Computed values

r2SCAN meta-GGA run on Ga2CuMg (130) in Cmcm, orthorhombic finished: E_surf = 0.95 J m-2
r2SCAN+rVV10 run on ordered PdTe1.5S0.5 (0001) in P-3m1, trigonal finished: E_surf = 0.35 J m-2
r2SCAN meta-GGA run on AcNi2As2 in P21/m, (100) surface, no spin finished: E_surf = 0.88 J m-2
r2SCAN meta-GGA run on MoHf4Ge3 (321) in I4/mcm, tetragonal finished: E_surf = 1.99 J m-2
r2SCAN+rVV10 run on RaB2O4 (01-12) in R3c, rhombohedral finished: E_surf = 0.57 J m-2
r2SCAN meta-GGA run on NaCl-type indium monoarsenide (110) finished: E_surf = 0.53 J m-2; vs experiment: InAs (F-43m): surface energy 0.43 J/m² (single crystal, (110) face, indentation)
DFT (PBEsol) run on AlCuAu2 (331) in Fm-3m, cubic finished: E_surf = 1.26 J m-2
r2SCAN meta-GGA run on Li4TaSb11O32 in Fmmm, (101) surface finished: E_surf = 0.95 J m-2
r2SCAN+rVV10 run on Cd3GeTe4 in I-42m, (111) surface (remark: may be polar) finished: E_surf = 0.33 J m-2
r2SCAN meta-GGA run on ordered GeTe0.2S1.8 (110) in P-4, tetragonal finished: E_surf = 0.53 J m-2
r2SCAN meta-GGA run on Zn24Se6S17 in Pm, (010) surface finished: E_surf = 0.46 J m-2
r2SCAN+rVV10 run on TeF6 (tellurium(VI) fluoride) in R-3, rhombohedral, (01-12)-oriented surface finished: E_surf = 0.12 J m-2
r2SCAN meta-GGA run on NiCo3Si4 (11-23) in R3, rhombohedral, ISPIN = 1 finished: E_surf = 1.83 J m-2
r2SCAN+rVV10 run on LaTa2O6 in C2/m, (10-1) surface finished: E_surf = 1.13 J m-2
r2SCAN+rVV10 run on ordered In0.875Al0.125As (21-30) in P3m1, trigonal finished: E_surf = 0.66 J m-2
r2SCAN meta-GGA run on Gd4Cu2O in I4/mmm, (101) surface finished: E_surf = 1.04 J m-2
r2SCAN+rVV10 run on PdCs2Te2 (100) in Pmmn, orthorhombic finished: E_surf = 0.44 J m-2
r2SCAN+U run on MnMoO4 (manganese(II) molybdate) in Cmcm, orthorhombic, (011)-oriented surface finished: E_surf = 0.40 J m-2
r2SCAN meta-GGA run on AgCu7 (014) in Pmmm, orthorhombic finished: E_surf = 1.45 J m-2
r2SCAN meta-GGA run on ZnIr5Mg2B2 (110) in P4/mbm, tetragonal finished: E_surf = 1.90 J m-2
r2SCAN meta-GGA run on C14 HfAl2 in P63/mmc, (11-20) surface finished: E_surf = 1.74 J m-2
r2SCAN meta-GGA run on Cs5Ge3 (100) in C2, monoclinic finished: E_surf = 0.11 J m-2
r2SCAN meta-GGA run on FePd2 in P-3m1, (0001) surface finished: E_surf = 1.17 J m-2
r2SCAN meta-GGA run on Sc2B3C (101) in Cmcm, orthorhombic finished: E_surf = 1.94 J m-2
r2SCAN meta-GGA run on Pd4Li (121) in I4/m, tetragonal finished: E_surf = 1.38 J m-2
r2SCAN meta-GGA run on ZnMoN2 in P63mc, (20-21) surface (remark: may be polar) finished: E_surf = 2.08 J m-2
r2SCAN meta-GGA run on BeLi2SiSe4 (032) in Pc, monoclinic (remark: perhaps lowered by a distortion) finished: E_surf = 0.36 J m-2
r2SCAN meta-GGA run on AlRe3HfSc (0001) in P6_3mc, hexagonal finished: E_surf = 2.36 J m-2
r2SCAN meta-GGA run on Sr3IrO6 in P21/c, (001) surface finished: E_surf = 1.07 J m-2
r2SCAN meta-GGA run on GaPt3Ge5 (10-11) in P3m1, trigonal finished: E_surf = 0.70 J m-2
r2SCAN meta-GGA run on Al3WSc2 (11-23) in R-3m, rhombohedral finished: E_surf = 1.81 J m-2
r2SCAN meta-GGA run on AgPt2Se4 in P2/m, (10-1) surface (remark: may be polar) finished: E_surf = 0.65 J m-2